DFT results

At the PBEsol+U level, VZrN₂Cl (space group F222) shows a magnetic moment of 0.00 μ_B/atom.
At the GGA-PBEsol level, Ta₉Co₂S₆ (space group P6̄2m) (+1.5% (0001) biaxial strain) shows a density of states within about 0.4 eV of the Fermi energy of 0.496 states/eV per atom.
At the GFN1-xTB (tight binding) level, a 2D form of platinum disulfide shows a computed band-gap energy of 1.49 eV.
At the LDA level, W₂MoSi₆ (space group C222) (at p = 2.5 GPa) shows a cell volume per atom of 13.0 Å3/atom.
According to SevenNet-0 (machine-learned potential), BaSrTi2O6 (space group P4/mmm) has a cell volume per atom of 12.7 Å3/atom.
According to PBEsol+D3, CdHgSe₂ (space group Pmn2₁) (remark: doubtful: this method may have relaxed the cell to another structure than the given one) has a computed direct band gap of 0.251 eV.
According to GGA-PBEsol, zirconia (space group P4₂/nmc) has a modulus of rigidity (Hill average) of 74.37 GPa, an E_VRH of 197.2 GPa, an elastic stiffness constant C11 of 370.7 GPa, an elastic stiffness constant C12 of 224.1 GPa and an elastic stiffness constant C13 of 64.62 GPa. When it is measured, the Young's modulus is 205 GPa (298 K, partially stabilised with 3 mol% Y2O3). When ZrO2 (monoclinic, P21/c) is measured, the shear modulus is 96.5 GPa.
According to GGA-PBEsol, HfZrSi2 (space group P21/c) (+3% uniaxial strain along [001]) has a unit-cell edge length a of 6.417 Å, a length of lattice vector b of 6.826 Å, a cell length c of 6.646 Å, a density of 7.855 g cm⁻³, a mean nearest-neighbour distance of 2.562 Å and a shortest Hf nearest-neighbour distance of 2.696 Å.